Calculated properties

Fe2O(PO4) (I4_1md), transition: Néel by r²SCAN fit to orders, mean field => mean-field Néel temperature by the fit to orders 970 K
CoF3 (C2/c), transition: Néel by r²SCAN+U fit to orders, mean field => mean-field Néel temperature by the fit to orders 525 K
potassium ruthenium oxide KRuO3 (R-3), transition: Néel by r²SCAN fit to orders, mean field => mean-field Néel temperature by the fit to orders 1111 K
rubidium cobalt oxide RbCoO2 (Pna2_1), transition: Néel by r²SCAN+U fit to orders => mean-field Néel temperature by the fit to orders 1057 K, Curie-Weiss temperature by the fit to orders -1164 K, magnon bandwidth by the fit to orders 138 meV, magnon speed by the fit to orders 45.6 km/s
iron titanium oxide Fe2TiO5 (Cc), transition: Néel by r²SCAN+U fit to orders => mean-field Néel temperature by the fit to orders 575 K, Curie-Weiss temperature by the fit to orders -614 K, magnon bandwidth by the fit to orders 63 meV, magnon speed by the fit to orders 21.6 km/s
nickel thorium oxide NiThO3 (Pm-3m) by r²SCAN+U+rVV10 fit to orders, mean field => mean-field Néel temperature by the fit to orders 953 K
β-MnS (F-43m) by r²SCAN+rVV10 fit to orders, mean field => mean-field Néel temperature by the fit to orders 485 K
Rb2MnCl6 (Fm-3m) by r²SCAN+U+rVV10 fit to orders, mean field => mean-field Néel temperature by the fit to orders 7 K
K3Mn2P2F (I4/mmm), transition: Néel by r²SCAN fit to orders, mean field => mean-field Néel temperature by the fit to orders 1549 K
MgCrSiO4 (Imma), transition: Néel by r²SCAN+rVV10 fit to orders, mean field => mean-field Néel temperature by the fit to orders 650 K
goethite (FeO(OH)) (Pnma), transition: Néel by r²SCAN+U fit to orders, mean field => mean-field Néel temperature by the fit to orders 594 K
magnesium nickel oxide Mg4Ni3O8 (I4/mmm), transition: Néel by r²SCAN fit to orders => mean-field Néel temperature by the fit to orders 712 K, Curie-Weiss temperature by the fit to orders -835 K, magnon bandwidth by the fit to orders 185 meV, magnon speed by the fit to orders 73.1 km/s